EuAlF4Cl (space group #59)
functional: PBE+U
formation energy: -3.7 eV/atom

Na4TeO5 (space group #2)
functional: revPBE+D3(BJ)
remark: doubtful: it includes the strain energy of another functional's geometry
formation energy: -1.6 eV/atom

Sr3Zr2RuO9 (space group P4/mmm)
functional: PBEsol
formation energy: -2.8 eV/atom

Zr4Nb2C3N3 (space group #164), P-3m1 order with 17% unlike pairs
functional: revPBE
remark: doubtful: it includes the strain energy of another functional's geometry
formation energy: -1.1 eV/atom

CSi2O6 (space group #5)
functional: PBE+D3(BJ)
remark: doubtful: it includes the strain energy of another functional's geometry
formation energy: -2.2 eV/atom

ScNbS3 (space group #148)
functional: PET-OMAD-S (machine-learned potential)
formation energy: -1.5 eV/atom

Hf2ZrMoN4 (space group #187), P-6m2 order with 14% unlike pairs
functional: PBE
remark: doubtful: it includes the strain energy of another functional's geometry
formation energy: -1.2 eV/atom

ErAgOS (space group I-4m2)
functional: SevenNet-0 (machine-learned potential)
formation energy: -1.5 eV/atom

IrCo3Si4 (space group #146)
functional: PBE
formation energy: -0.6 eV/atom

Ga2InNSb2 (space group P3m1)
functional: r²SCAN+SOC
remark: doubtful: it includes the strain energy of another functional's geometry
formation energy: 0.2 eV/atom

SnPbSiO6 (space group #3)
functional: MACE-MPA-0 (machine-learned potential)
formation energy: -1.6 eV/atom

Mg2Zn3O5 (space group #44)
functional: MACE-MPA-0 (machine-learned potential)
formation energy: -2.0 eV/atom